Q: What does r²SCAN give for Cd$_4$S$_5$Zn (space group I$\bar{4}$)?
A: The formation enthalpy is -0.84 eV/atom.

Q: What does r²SCAN give for Ba$_4$Nb$_9$O$_{18}$Zr (space group I4/mmm)?
A: The formation enthalpy is -2.89 eV/atom.